Relaxed structures from a DFT study of an O vacancy near the interface of orthorhombic HfO2(100) on amorphous SiO2

They can include metastable forms and reference structures, such as a clean host or a free molecule. Learned potentials proposed many of the starting structures, and made any amorphous part.

A reaction's end (H2Hf50O173Si37), relaxed in r2SCAN:
262
Lattice="11.2608 0 0 0.0512 11.2991 0 0 0 25.829" pbc="T T T"
O 9.64 7.979 0.001
O 11.158 10.231 0.035
O 6.701 1.077 0.137
O 2.867 6.014 0.176
O 4.929 7.641 0.218
O 9.266 1.905 0.298
O 0.333 6.764 0.33
O 7.231 8.844 0.263
O 4.849 4.139 0.426
O 2.446 10.918 0.396
Hf 2.404 1.846 0.947
Hf 9.069 4.116 0.953
Hf 1.083 4.954 0.953
Hf 3.541 9.287 1.081
Hf 11.247 8.581 1.185
Hf 4.615 5.873 1.292
Hf 6.802 10.69 1.253
Hf 10.423 0.618 1.44
Hf 5.877 2.79 1.356
Hf 8.193 7.385 1.401
O 8.755 10.704 1.746
O 4.221 1.594 1.787
O 10.861 3.683 1.845
O 6.555 6.182 1.87
O 1.847 8.42 1.89
O 7.672 3.32 2.421
O 2.017 3.399 2.43
O 5.314 10.056 2.398
O 0.949 1.095 2.462
O 8.86 5.589 2.572
O 4.15 7.883 2.644
O 9.889 7.905 2.551
O 6.466 1.016 2.719
O 3.222 5.57 2.672
O 10.997 10.194 2.675
O 5.292 3.986 3.039
O 0.721 6.104 2.95
O 7.477 8.629 2.994
O 3.015 10.671 3.042
O 9.767 1.615 3.126
Hf 4.595 0.515 3.605
Hf 0.264 2.842 3.615
Hf 7.032 5.098 3.642
Hf 2.414 7.301 3.613
Hf 9.239 9.664 3.71
Hf 7.918 1.81 4.018
Hf 3.418 4.059 4.018
Hf 10.265 6.282 4.012
Hf 5.63 8.563 3.961
Hf 1.258 10.841 3.986
O 3.472 1.958 4.465
O 10.293 4.217 4.519
O 5.794 6.497 4.473
O 1.237 8.748 4.499
O 8.054 11.051 4.521
O 0.501 1.294 5.044
O 9.525 8.081 5.044
O 5.037 10.32 5.023
O 7.267 3.559 5.054
O 2.729 5.81 5.118
O 1.664 3.542 5.211
O 8.429 5.81 5.198
O 3.919 8.055 5.241
O 6.141 1.297 5.297
O 10.668 10.346 5.257
O 4.645 4.248 5.723
O 0.157 6.508 5.731
O 6.908 8.79 5.687
O 2.434 11.043 5.741
O 9.114 2.014 5.77
Hf 2.289 1.801 6.277
Hf 9.066 4.076 6.282
Hf 4.552 6.329 6.265
Hf 0.069 8.605 6.261
Hf 6.822 10.857 6.269
Hf 10.323 0.633 6.618
Hf 5.831 2.87 6.65
Hf 1.352 5.12 6.65
Hf 8.083 7.404 6.583
Hf 3.627 9.64 6.61
O 6.394 6.202 7.101
O 1.91 8.5 7.119
O 8.642 10.776 7.148
O 4.106 1.721 7.181
O 10.892 3.947 7.169
O 0.837 1.138 7.641
O 9.862 7.934 7.626
O 7.609 3.425 7.703
O 3.147 5.638 7.683
O 5.391 10.201 7.651
O 8.749 5.665 7.816
O 4.263 7.941 7.842
O 11.002 10.179 7.82
O 6.496 1.152 7.927
O 1.985 3.378 7.898
O 0.764 6.238 8.345
O 7.496 8.514 8.333
O 9.74 1.729 8.439
O 5.238 3.935 8.412
O 3.055 10.758 8.389
Hf 4.731 0.621 8.933
Hf 0.186 2.881 8.941
Hf 6.919 5.205 8.892
Hf 2.498 7.407 8.867
Hf 9.182 9.706 8.869
Hf 10.166 6.41 9.167
Hf 1.207 10.812 9.169
Hf 7.887 1.925 9.318
Hf 3.409 4.054 9.311
Hf 5.677 8.661 9.286
O 1.214 8.749 9.64
O 5.654 6.562 9.673
O 10.276 4.341 9.813
O 3.496 1.938 9.944
O 8.17 11.204 9.88
O 0.573 1.236 10.215
O 2.71 5.82 10.233
O 9.574 8.144 10.213
O 5.116 10.421 10.257
O 7.253 3.712 10.382
O 8.376 5.968 10.376
O 10.652 10.354 10.361
O 3.87 8.166 10.525
O 6.127 1.456 10.577
O 1.603 3.528 10.553
O 6.978 8.91 10.944
O 4.613 4.277 11.03
O 11.278 6.567 11.008
O 9.065 2.202 11.129
O 2.232 10.831 11.132
Hf 4.424 6.37 11.434
Hf 0.162 8.65 11.42
Hf 2.244 1.577 11.479
Hf 8.99 4.272 11.474
Hf 6.753 10.929 11.61
Hf 10.008 0.476 11.672
Hf 1.176 5.207 11.832
Hf 8.23 7.557 11.834
Hf 5.883 3.034 12.079
O 6.361 6.342 12.129
O 1.847 8.274 12.293
Hf 3.405 9.503 12.286
O 10.796 3.932 12.454
O 8.494 11.012 12.504
O 3.646 0.955 12.815
O 2.967 5.756 12.798
O 9.889 8.279 12.851
O 8.782 5.812 12.965
O 11.019 10.441 12.973
O 6.208 1.263 13.101
O 1.85 3.102 13.137
O 4.6 7.704 13.148
O 5.283 10.322 13.074
Si 0.144 2.575 13.169
O 7.451 3.811 13.178
O 4.491 3.371 13.537
Si 6.091 7.2 13.546
O 7.29 8.235 13.538
H 1.191 0.408 13.673
Si 4.914 0.495 13.737
O 0.742 5.847 13.719
H 1.79 0.697 14.005
Si 10.354 9.353 14.006
Si 7.811 5.144 14.114
O 2.835 9.792 14.194
Si 3.078 3.406 14.293
Si 2.222 6.056 14.284
O 6.47 5.982 14.594
O 11.038 2.527 14.728
O 0.365 8.743 14.78
O 2.761 4.764 15.104
O 9.226 9.652 15.128
O 2.53 7.354 15.171
Si 1.941 8.871 15.16
O 4.833 0.688 15.358
O 2.842 2.241 15.4
O 8.695 4.953 15.446
O 0.36 0.237 16.003
Si 11.018 1.724 16.12
Si 4.109 1.817 16.31
O 9.486 7.346 16.359
O 9.458 1.567 16.527
O 4.997 3.183 16.484
Si 9.214 8.933 16.599
Si 9.398 5.766 16.671
O 1.852 9.468 16.686
O 10.799 5.024 17.005
O 0.54 2.619 17.223
O 7.452 3.098 17.224
Si 0.615 10.402 17.155
O 7.787 9.138 17.396
O 10.47 9.594 17.408
Si 6 3.61 17.682
O 3.691 1.376 17.822
Si 8.643 2.181 17.773
Si 11.053 3.797 18.048
O 6.072 5.182 18.097
O 8.615 5.586 18.06
O 0.981 11.219 18.509
O 7.987 0.98 18.623
O 9.688 3.099 18.619
Si 7.064 8.909 18.861
O 5.544 2.775 18.988
Si 7.321 5.813 18.961
O 5.446 9.046 19.14
Si 4.254 1.852 19.288
O 0.671 4.295 19.287
O 7.303 7.38 19.281
O 1.245 6.881 19.661
Si 8.412 0.112 19.913
O 7.771 9.957 19.872
O 10.045 11.288 19.941
Si 0.326 10.915 19.954
O 4.735 0.553 20.097
O 0.484 9.335 20.139
O 3.286 2.654 20.336
Si 1.146 5.406 20.331
O 7.456 5.052 20.374
O 3.053 8.724 20.357
Si 1.528 8.205 20.559
Si 4.662 8.777 20.559
O 2.618 5.086 20.886
O 0.956 0.461 21.133
O 7.994 0.915 21.228
O 5.071 4.358 21.158
O 5.154 7.425 21.311
Si 3.562 3.895 21.384
O 0.175 5.479 21.634
Si 4.688 0.183 21.677
Si 6.571 4.621 21.652
O 5.045 9.908 21.662
O 1.115 7.876 22.096
O 7.211 3.271 22.241
O 3.258 0.454 22.319
Si 7.239 1.675 22.399
Si 1.688 0.672 22.539
O 5.751 1.06 22.521
O 6.483 5.774 22.791
Si 0.458 6.566 22.811
Si 5.439 7.016 22.856
O 3.384 3.66 22.987
O 1.392 2.146 23.141
O 4.067 6.673 23.626
O 10.357 6.741 23.658
O 6.148 8.216 23.715
O 1.251 10.888 23.654
O 8.09 1.413 23.758
O 1.603 6.15 23.861
Si 2.524 2.853 24.107
Si 2.805 6.934 24.643
O 3.321 1.739 24.945
O 2.632 8.465 25.139
Si 10.141 6.428 25.249
Si 5.857 8.675 25.219
Si 1.147 11.07 25.239
Si 7.9 1.923 25.253
O 1.883 3.58 25.472
O 10.632 4.776 25.506
O 7.407 3.422 25.615
O 5.185 10.1 25.608
O 0.589 1.239 25.762
O 8.594 5.886 25.799

A reaction's end (H2Hf50O173Si37), relaxed in r2SCAN:
262
Lattice="11.2608 0 0 0.0512 11.2991 0 0 0 25.829" pbc="T T T"
O 9.636 7.994 0.01
O 11.158 10.241 0.033
O 6.706 1.082 0.118
O 2.866 6.025 0.194
O 4.926 7.646 0.22
O 9.268 1.905 0.281
O 0.323 6.771 0.345
O 7.227 8.85 0.263
O 4.859 4.151 0.415
O 2.446 10.928 0.395
Hf 2.406 1.854 0.943
Hf 9.067 4.121 0.941
Hf 1.079 4.958 0.944
Hf 3.541 9.299 1.087
Hf 11.246 8.594 1.189
Hf 6.803 10.7 1.244
Hf 5.88 2.795 1.34
Hf 4.619 5.877 1.296
Hf 10.422 0.626 1.434
Hf 8.193 7.396 1.405
O 8.754 10.71 1.742
O 4.226 1.602 1.78
O 10.858 3.687 1.835
O 6.555 6.196 1.872
O 1.845 8.43 1.894
O 7.671 3.327 2.407
O 2.017 3.409 2.421
O 5.317 10.063 2.393
O 0.948 1.103 2.458
O 8.859 5.595 2.568
O 4.147 7.893 2.645
O 9.892 7.912 2.556
O 6.47 1.022 2.707
O 3.229 5.58 2.68
O 10.994 10.204 2.674
O 5.293 3.994 3.026
O 0.723 6.105 2.954
O 7.479 8.635 2.997
O 3.016 10.679 3.034
O 9.765 1.622 3.117
Hf 4.598 0.522 3.598
Hf 0.264 2.85 3.607
Hf 7.032 5.105 3.635
Hf 2.411 7.307 3.612
Hf 9.239 9.669 3.71
Hf 7.918 1.816 4.008
Hf 3.418 4.065 4.013
Hf 10.264 6.287 4.009
Hf 5.629 8.569 3.957
Hf 1.259 10.848 3.981
O 3.469 1.963 4.455
O 10.289 4.22 4.511
O 5.794 6.502 4.472
O 1.236 8.755 4.5
O 8.056 11.058 4.521
O 0.497 1.301 5.039
O 7.266 3.563 5.043
O 9.522 8.087 5.047
O 5.034 10.324 5.013
O 2.727 5.816 5.12
O 1.661 3.549 5.2
O 8.427 5.815 5.196
O 3.917 8.059 5.239
O 6.138 1.3 5.283
O 10.665 10.351 5.257
O 4.648 4.255 5.714
O 0.152 6.513 5.73
O 6.909 8.795 5.685
O 2.43 11.049 5.732
O 9.111 2.017 5.763
Hf 2.283 1.807 6.267
Hf 9.067 4.079 6.275
Hf 4.547 6.336 6.261
Hf 0.067 8.611 6.26
Hf 6.818 10.859 6.261
Hf 10.318 0.638 6.617
Hf 5.833 2.875 6.633
Hf 1.35 5.124 6.645
Hf 8.083 7.409 6.582
Hf 3.615 9.644 6.605
O 6.391 6.217 7.1
O 1.903 8.498 7.118
O 4.11 1.725 7.159
O 10.892 3.951 7.159
O 8.634 10.782 7.164
O 0.832 1.144 7.638
O 9.861 7.938 7.632
O 5.38 10.198 7.631
O 7.608 3.426 7.693
O 3.145 5.641 7.681
O 8.745 5.667 7.814
O 4.25 7.942 7.842
O 11.001 10.184 7.822
O 6.5 1.138 7.911
O 1.992 3.377 7.877
O 0.759 6.234 8.346
O 7.493 8.526 8.335
O 9.737 1.729 8.426
O 5.245 3.94 8.393
O 3.039 10.769 8.373
Hf 4.722 0.627 8.899
Hf 0.192 2.875 8.929
Hf 6.914 5.21 8.885
Hf 2.485 7.415 8.873
Hf 9.197 9.7 8.865
Hf 10.162 6.4 9.172
Hf 1.198 10.826 9.193
Hf 7.88 1.929 9.302
Hf 3.414 4.073 9.289
Hf 5.667 8.65 9.273
O 1.198 8.749 9.648
O 5.646 6.564 9.671
O 10.268 4.328 9.808
O 3.535 1.958 9.923
O 8.227 11.21 9.959
O 0.583 1.267 10.226
O 2.705 5.828 10.229
O 9.552 8.137 10.217
O 5.107 10.421 10.219
O 7.248 3.713 10.369
O 8.368 5.956 10.376
O 10.648 10.35 10.374
O 6.123 1.451 10.549
O 1.622 3.537 10.509
O 3.853 8.176 10.534
O 4.61 4.288 11.015
O 11.261 6.539 11.015
O 6.934 8.89 10.953
O 9.025 2.185 11.086
O 2.254 10.848 11.097
Hf 4.411 6.384 11.436
Hf 0.123 8.634 11.42
Hf 2.27 1.617 11.451
Hf 8.988 4.249 11.461
Hf 6.645 10.911 11.603
Hf 9.785 0.395 11.682
Hf 1.182 5.167 11.823
Hf 8.198 7.542 11.839
Hf 5.877 3.045 12.059
O 6.348 6.311 12.137
O 1.803 8.276 12.307
Hf 3.333 9.521 12.306
O 10.829 3.794 12.387
H 0.653 1.281 12.648
O 8.358 10.899 12.567
O 2.941 5.771 12.781
O 3.486 0.889 12.91
O 9.858 8.263 12.854
O 8.79 5.773 12.955
O 10.951 10.451 12.973
O 6.089 1.248 13.054
O 1.86 3.151 13.091
O 5.211 10.311 13.073
H 10.005 1.742 13.245
O 7.455 3.778 13.178
O 4.589 7.678 13.171
Si 0.101 2.552 13.303
O 4.473 3.346 13.499
Si 6.075 7.16 13.562
O 7.275 8.194 13.554
O 0.717 5.788 13.711
Si 4.822 0.481 13.753
Si 10.315 9.351 14.006
Si 7.82 5.113 14.114
O 2.765 9.81 14.209
Si 3.06 3.398 14.267
Si 2.195 6.037 14.274
O 6.473 5.936 14.599
O 0.323 8.739 14.783
O 0.123 2.627 14.887
O 2.782 4.764 15.084
O 9.191 9.629 15.137
O 2.485 7.342 15.153
Si 1.896 8.857 15.165
O 4.821 0.674 15.372
O 2.848 2.248 15.394
O 8.718 4.938 15.441
O 0.427 0.236 16.024
Si 11.15 1.742 16.203
Si 4.104 1.823 16.309
O 9.517 7.323 16.376
O 9.551 1.642 16.485
O 5.013 3.175 16.48
Si 9.211 8.908 16.605
Si 9.419 5.739 16.678
O 1.827 9.413 16.706
O 10.806 4.966 17.02
O 7.47 3.073 17.199
Si 0.617 10.38 17.17
O 0.603 2.577 17.392
O 7.783 9.101 17.4
O 10.453 9.602 17.409
Si 8.679 2.171 17.738
Si 6.024 3.588 17.675
O 3.685 1.388 17.823
Si 11.053 3.779 18.114
O 6.097 5.158 18.099
O 8.631 5.575 18.066
O 8.043 0.925 18.541
O 0.981 11.184 18.529
O 9.673 3.083 18.649
Si 7.066 8.894 18.868
O 5.57 2.75 18.983
Si 7.336 5.799 18.968
O 5.448 9.037 19.146
Si 4.26 1.854 19.286
O 7.302 7.365 19.295
O 0.633 4.317 19.355
O 1.242 6.896 19.692
Si 8.414 0.113 19.885
O 7.774 9.955 19.866
Si 0.323 10.914 19.977
O 10.045 11.295 19.98
O 4.725 0.551 20.097
O 0.467 9.336 20.193
O 3.299 2.671 20.329
O 7.475 5.044 20.384
Si 1.144 5.427 20.372
O 3.05 8.746 20.358
Si 1.533 8.219 20.587
Si 4.66 8.782 20.563
O 2.62 5.098 20.906
O 0.968 0.479 21.132
O 5.079 4.372 21.145
O 7.953 0.965 21.159
O 5.137 7.427 21.317
Si 3.573 3.905 21.382
Si 4.689 0.185 21.678
Si 6.574 4.629 21.657
O 0.176 5.5 21.673
O 5.049 9.911 21.664
O 1.153 7.885 22.131
O 3.264 0.461 22.327
O 7.2 3.281 22.264
Si 7.237 1.683 22.38
Si 1.695 0.684 22.541
O 5.755 1.057 22.521
O 6.48 5.784 22.794
Si 0.467 6.588 22.842
Si 5.432 7.021 22.861
O 3.404 3.663 22.986
O 1.401 2.159 23.141
O 4.063 6.676 23.636
O 8.1 1.406 23.732
O 10.359 6.778 23.672
O 6.142 8.222 23.716
O 1.251 10.899 23.652
O 1.6 6.151 23.895
Si 2.536 2.863 24.105
Si 2.808 6.942 24.659
O 3.329 1.748 24.946
O 2.629 8.474 25.147
Si 7.906 1.923 25.228
Si 5.853 8.681 25.221
Si 1.148 11.08 25.237
Si 10.136 6.444 25.256
O 1.889 3.589 25.467
O 10.629 4.787 25.497
O 7.415 3.423 25.593
O 5.181 10.106 25.607
O 0.591 1.25 25.759
O 8.591 5.898 25.8

A reaction's end (H2Hf50O173Si37), relaxed in HSE06:
262
Lattice="11.2608 0 0 0.0512 11.2991 0 0 0 25.829" pbc="T T T"
O 9.649 7.972 0.004
O 11.168 10.224 0.041
O 6.714 1.079 0.146
O 2.877 6.011 0.166
O 4.943 7.641 0.22
O 9.273 1.914 0.299
O 0.343 6.767 0.324
O 7.241 8.849 0.26
O 4.87 4.153 0.423
O 2.45 10.918 0.391
Hf 2.398 1.841 0.947
Hf 9.076 4.12 0.955
Hf 1.092 4.96 0.957
Hf 3.547 9.285 1.075
Hf 11.248 8.574 1.192
Hf 4.618 5.875 1.296
Hf 6.803 10.687 1.258
Hf 10.421 0.612 1.437
Hf 5.879 2.797 1.354
Hf 8.193 7.384 1.397
O 8.755 10.714 1.749
O 4.218 1.615 1.792
O 10.864 3.707 1.854
O 6.555 6.194 1.879
O 1.852 8.435 1.892
O 7.665 3.33 2.421
O 2.009 3.397 2.431
O 5.305 10.064 2.397
O 0.937 1.099 2.46
O 8.853 5.596 2.574
O 4.148 7.883 2.639
O 9.879 7.911 2.551
O 6.46 1.021 2.715
O 3.202 5.573 2.659
O 10.99 10.195 2.674
O 0.715 6.131 2.946
O 5.286 4.012 3.027
O 7.472 8.651 2.977
O 3.011 10.692 3.039
O 9.765 1.627 3.115
Hf 4.588 0.521 3.6
Hf 0.256 2.842 3.612
Hf 7.028 5.103 3.64
Hf 2.41 7.306 3.608
Hf 9.232 9.665 3.707
Hf 7.915 1.813 4.013
Hf 3.413 4.064 4.012
Hf 10.26 6.285 4.012
Hf 5.627 8.568 3.957
Hf 1.254 10.841 3.984
O 3.477 1.971 4.469
O 10.298 4.228 4.524
O 5.799 6.51 4.476
O 1.242 8.757 4.502
O 8.058 11.063 4.519
O 0.502 1.295 5.041
O 7.269 3.563 5.049
O 9.525 8.082 5.041
O 5.037 10.325 5.016
O 2.731 5.813 5.112
O 1.663 3.545 5.21
O 8.43 5.811 5.198
O 3.921 8.06 5.236
O 6.143 1.304 5.289
O 10.669 10.347 5.252
O 4.647 4.261 5.711
O 0.161 6.518 5.723
O 6.915 8.801 5.671
O 2.438 11.055 5.729
O 9.118 2.024 5.759
Hf 2.283 1.803 6.27
Hf 9.061 4.077 6.279
Hf 4.547 6.331 6.258
Hf 0.061 8.606 6.258
Hf 6.817 10.861 6.258
Hf 10.315 0.633 6.612
Hf 5.828 2.876 6.641
Hf 1.345 5.124 6.646
Hf 8.074 7.406 6.58
Hf 3.619 9.645 6.602
O 6.389 6.213 7.101
O 1.902 8.518 7.12
O 8.637 10.786 7.141
O 4.099 1.745 7.182
O 10.887 3.962 7.173
O 0.827 1.146 7.636
O 9.851 7.937 7.622
O 5.378 10.212 7.635
O 7.6 3.433 7.696
O 3.136 5.648 7.677
O 8.738 5.671 7.816
O 4.249 7.951 7.834
O 10.984 10.186 7.815
O 6.487 1.163 7.907
O 1.977 3.386 7.9
O 0.757 6.248 8.336
O 7.485 8.525 8.317
O 9.739 1.739 8.425
O 5.234 3.949 8.401
O 3.045 10.779 8.371
Hf 4.726 0.63 8.911
Hf 0.179 2.882 8.933
Hf 6.91 5.208 8.889
Hf 2.486 7.414 8.861
Hf 9.165 9.707 8.862
Hf 10.159 6.408 9.165
Hf 1.197 10.808 9.159
Hf 7.886 1.914 9.307
Hf 3.406 4.062 9.306
Hf 5.664 8.666 9.275
O 1.191 8.751 9.629
O 5.65 6.576 9.667
O 10.284 4.344 9.824
O 8.142 11.2 9.852
O 3.518 1.947 9.969
O 0.567 1.243 10.212
O 2.706 5.825 10.225
O 9.563 8.144 10.207
O 5.121 10.436 10.229
O 7.268 3.707 10.37
O 8.376 5.961 10.376
O 10.635 10.363 10.363
O 6.134 1.467 10.546
O 3.857 8.183 10.513
O 1.611 3.526 10.554
O 6.963 8.91 10.928
O 4.627 4.306 11.011
O 11.272 6.564 11.003
O 9.071 2.189 11.125
O 2.206 10.828 11.091
Hf 4.411 6.398 11.422
Hf 0.14 8.647 11.408
Hf 2.226 1.57 11.46
Hf 8.992 4.26 11.473
Hf 6.72 10.925 11.588
Hf 10.016 0.465 11.698
Hf 1.167 5.2 11.825
Hf 8.21 7.559 11.826
Hf 5.875 3.044 12.036
O 6.348 6.364 12.121
O 1.821 8.276 12.286
Hf 3.345 9.535 12.32
O 10.797 3.897 12.462
O 8.472 10.996 12.463
O 2.958 5.752 12.779
O 9.875 8.283 12.84
O 3.461 0.804 12.901
O 6.077 1.246 13.031
O 8.77 5.809 12.956
O 11.019 10.438 12.991
O 1.843 3.076 13.147
O 4.579 7.705 13.146
O 5.247 10.303 13.059
Si 0.162 2.562 13.201
O 7.414 3.833 13.158
O 4.443 3.293 13.472
Si 6.072 7.216 13.537
O 7.275 8.242 13.527
Si 4.826 0.459 13.73
O 0.75 5.809 13.718
Si 10.348 9.341 14.005
H 8.25 1.282 14.133
Si 7.786 5.16 14.099
O 2.777 9.783 14.22
Si 3.073 3.376 14.289
Si 2.229 6.035 14.272
H 8.51 1.852 14.531
O 6.447 5.994 14.579
O 11.062 2.52 14.758
O 0.337 8.709 14.791
O 2.796 4.75 15.08
O 9.213 9.639 15.119
O 2.512 7.33 15.169
Si 1.909 8.84 15.178
O 4.819 0.655 15.35
O 2.852 2.238 15.417
O 8.663 4.974 15.437
O 0.437 0.238 15.989
Si 11.082 1.715 16.148
Si 4.121 1.791 16.308
O 9.479 7.346 16.379
O 5.048 3.131 16.465
O 9.542 1.52 16.608
Si 9.207 8.935 16.594
Si 9.388 5.762 16.666
O 1.825 9.42 16.708
O 10.786 5.009 16.983
O 0.583 2.637 17.238
O 7.495 3.048 17.237
Si 0.615 10.398 17.151
O 7.782 9.145 17.39
O 10.455 9.618 17.39
Si 6.037 3.563 17.67
O 3.707 1.363 17.822
Si 8.693 2.156 17.815
Si 11.069 3.807 18.046
O 6.095 5.138 18.07
O 8.624 5.57 18.061
O 0.957 11.229 18.501
O 9.721 3.103 18.642
O 8.03 0.968 18.669
Si 7.319 5.794 18.944
Si 7.068 8.902 18.854
O 5.559 2.752 18.98
O 7.279 7.363 19.238
O 5.457 9.059 19.154
Si 4.263 1.845 19.286
O 0.681 4.325 19.276
O 1.278 6.883 19.663
Si 8.432 0.078 19.948
O 7.798 9.923 19.873
Si 0.343 10.907 19.958
O 10.061 11.258 20.007
O 4.729 0.552 20.109
O 0.52 9.329 20.111
O 3.297 2.656 20.323
Si 1.165 5.414 20.331
O 7.447 5.056 20.367
O 3.075 8.718 20.376
Si 1.55 8.205 20.56
Si 4.681 8.785 20.573
O 2.632 5.078 20.881
O 0.992 0.444 21.129
O 5.078 4.334 21.178
O 7.993 0.866 21.262
O 5.18 7.436 21.321
Si 3.565 3.883 21.382
O 0.195 5.49 21.632
Si 4.691 0.19 21.689
Si 6.58 4.612 21.65
O 5.052 9.918 21.674
O 1.105 7.891 22.087
O 7.237 3.261 22.218
O 3.268 0.461 22.34
Si 7.246 1.669 22.404
Si 1.696 0.663 22.546
O 5.753 1.072 22.524
O 6.493 5.765 22.788
Si 0.466 6.579 22.808
Si 5.459 7.013 22.861
O 3.36 3.647 22.98
O 1.38 2.131 23.148
O 4.087 6.678 23.629
O 10.367 6.737 23.659
O 6.168 8.207 23.722
O 1.255 10.879 23.657
O 8.09 1.42 23.766
O 1.62 6.177 23.85
Si 2.51 2.846 24.108
Si 2.825 6.938 24.641
O 3.311 1.742 24.949
O 2.657 8.465 25.142
Si 5.869 8.673 25.221
Si 1.15 11.065 25.24
Si 7.906 1.926 25.26
Si 10.151 6.428 25.25
O 1.875 3.575 25.475
O 10.638 4.784 25.515
O 7.414 3.422 25.621
O 5.198 10.094 25.612
O 0.587 1.229 25.763
O 8.604 5.888 25.803
